r2SCAN meta-GGA run on AlScN2 (P4/mmm), neutral Al vacancy (V(Al)), 32-atom cell, from the pure elements finished: defect formation energy = 6.7 eV
TPSS run on Mn2GaAlSn2 (P4mm), neutral Ga vacancy, 24-atom cell, from the pure elements (remark: doubtful: it includes the strain energy of another functional's geometry) finished: defect formation energy = 1.7 eV
r2SCAN meta-GGA run on L10 FeNi, neutral Ni vacancy (V(Ni)), 32-atom cell, Fe-rich finished: defect formation energy = 1.9 eV
vdW-DF-cx run on CdCl2-type CdBr2 (R-3m), neutral O interstitial, 36-atom cell, Br-rich (remark: doubtful: it includes the strain energy of another functional's geometry) finished: defect formation energy = 0.6 eV
PET-MAD-S 1.6+D3(BJ) (machine-learned potential) run on MoWS4 (P-6m2), neutral F at an interstitial site (F(i)), 24-atom cell, from the pure elements finished: defect formation energy = -0.8 eV
DFT (PBE) run on Ge5Si3 (P3m1), neutral Si vacancy (site 1 of 3), 32-atom cell, Ge-rich (remark: doubtful: it includes the strain energy of another functional's geometry) finished: defect formation energy = 1.8 eV
DFT (PBE) run on K2MgZnF6 (Fm-3m), neutral K vacancy, 30-atom cell, from the pure elements finished: defect formation energy = 6.3 eV
r2SCAN meta-GGA run on InAl2As2P (P3m1), neutral P-on-As antisite (next to 3 Al and 1 In), 54-atom cell, from the pure elements finished: defect formation energy = -0.1 eV
DFT-LDA run on Mo2S3Se (Pmn2_1), neutral S vacancy (V(S)) (site 3 of 3), 24-atom cell, from the pure elements finished: defect formation energy = 3.8 eV
r2SCAN meta-GGA run on RbLuO2 (R-3m), neutral Lu vacancy, 28-atom cell, from the pure elements finished: defect formation energy = 13.1 eV
r2SCAN meta-GGA run on Y2ScAlO6 (R-3), neutral Y vacancy, 40-atom cell, from the pure elements finished: defect formation energy = 13.0 eV
PET-OMAD-S (machine-learned potential) run on In6Au4Rb (P-6m2), neutral In vacancy (V(In)) (11-fold site), 33-atom cell, from the pure elements finished: defect formation energy = 1.1 eV